First-principles data

## NaLiTl in P-3m1, no. 164
DFT (r2SCAN) results
density: 5.47 g/cm³
cohesive energy: 1.74 eV/atom
states at Fermi level: 0.28 per eV per atom

## LiSiON in Pca21
DFT (r2SCAN) results
density: 2.76 g/cm³
energy above competing phases: -15 meV/atom
cohesive energy: 5.51 eV/atom

## PdAu2Cl4 in I4/m, no. 87
r²SCAN+rVV10 results
density: 5.68 g/cm³
energy above competing phases: 86 meV/atom
cohesive energy: 2.87 eV/atom

## NaLiWO4 in Cc, no. 9
DFT (r2SCAN) results
density: 4.26 g/cm³
energy above competing phases: 26 meV/atom
cohesive energy: 5.50 eV/atom

## Y2Br3 in C2/m
r²SCAN+rVV10 results
density: 4.70 g/cm³
energy above competing phases: -14 meV/atom
cohesive energy: 4.39 eV/atom

## BaSrCu4Ga2 in R-3m
r²SCAN+rVV10 results
density: 6.05 g/cm³
energy above competing phases: 5 meV/atom
cohesive energy: 3.60 eV/atom
states at Fermi level: 0.41 per eV per atom

## NbFe2B4 in Immm, no. 71
DFT (r2SCAN) results
density: 6.77 g/cm³
energy above competing phases: 25 meV/atom
cohesive energy: 6.24 eV/atom
states at Fermi level: 0.32 per eV per atom

## Y2ON in R-3m, no. 166
DFT (r2SCAN) results
density: 6.08 g/cm³
energy above competing phases: 27 meV/atom
cohesive energy: 6.56 eV/atom
states at Fermi level: 0.25 per eV per atom